Computed values

## dissociation of adsorbed Co(CO)3 into adsorbed Co(CO)2 and CO on Si-terminated CoSi2(111) with 2.7 preadsorbed Co atoms per nm², 1.12 nm² cell
rev-vdW-DF2 results
remark: this method puts whole depositions too far uphill; the program warned about an electronic state
ΔE_r (each adsorbed species calculated separately): -0.17 eV

## hydroxylated hexagonal La2O3(0001) surface with 10.0 OH/nm², reaction O-H* + O-Zr(NEtMe)3* → (O)2Zr(NEtMe)2* + HNEtMe (later ligand exchange; following O-H* + Zr(NEtMe)4 → O-Zr(NEtMe)3* + HNEtMe; the grafted Zr is bonded to one O and one OH of the surface), 1.20 nm² cell
r²SCAN+rVV10 results
remark: not checked against measurements
energy change of reaction, final state = separated products: 0.31 eV
reaction energy to the separated products at the best site found: 0.22 eV
ΔE(ads. products), pre-desorption reaction energy: -0.54 eV
energy of desorption of the gaseous product: 0.85 eV

## CCCH2CH2C(O)O(a) → CCCH2CH2CO(a) + O(a) on the Ir(100) facet
r²SCAN+rVV10//rev-vdW-DF2 results
remark: not checked against measurements
ΔE_r (each adsorbed species calculated separately): -0.29 eV

## Langmuir–Hinshelwood step Ni(tmeda)Cl2* + Al(CH3)2* → Ni(tmeda)Cl* + Al(CH3)2Cl* on Al-terminated NiAl(100), tmeda: tetramethylethylenediamine
optB88-vdW//rev-vdW-DF2 results
remark: this method puts whole depositions too far uphill
ΔE_r (each adsorbed species calculated separately): -0.16 eV

## otherwise clean Si(001)-2×1, with its top layer of Ge, reaction PHC(CH3)3* → PH* + H* + CH2C(CH3)2(g) (β-hydride elimination; the group's β H atom goes to a surface Ge atom that is two bonds from its site) at the two atoms of one dimer (Ge-PHC(CH3)3 and Ge-H), 2.36 nm² cell
RPBE//r²SCAN+rVV10 results
remark: not checked against measurements
energy change of reaction, final state = separated products: 0.75 eV
ΔE(ads. products), pre-desorption reaction energy: 0.99 eV
energy of desorption of the gaseous product: -0.24 eV

## Al2SiO5 in the amorphous state, reaction Al-O + HCl → Al-Cl + H-O of one molecule with one Al-O bond, at one 1.92 Å bond picked for a low transition state, with the attacked Al bonded to 5 O, and the leaving O to 3 Al at angles of 124° and 127° to the bond
r²SCAN+rVV10 results
remark: this method missed its lab check on reaction energies; a learned potential made the glass; the search is unsure in glasses with a metal
ΔE_r with respect to the isolated gas molecule and the empty glass host (exothermic if < 0): -0.99 eV

## fragmentation of surface-bound Mo(NH3)(PF3) into surface-bound Mo(NH3) and PF3 on the (001) face of beta-Mo2N terminated by molybdenum and nitrogen
r²SCAN+rVV10//rev-vdW-DF2 results
remark: this method puts whole depositions too far uphill
ΔE_r (each adsorbed species calculated separately): -0.11 eV

## the reaction Si2H6* + I* → SiH3SiH2* + HI* on Si-terminated tetragonal MoSi2(112) precovered with 5.6 I per nm², 1.24 nm² cell
rev-vdW-DF2 results
remark: not checked against measurements; the surface itself rearranges; the layer rearranges into a higher form than its reference, and a lower one may exist; the search may have missed a lower arrangement of the layer
ΔE_r (each adsorbed species calculated separately): 0.48 eV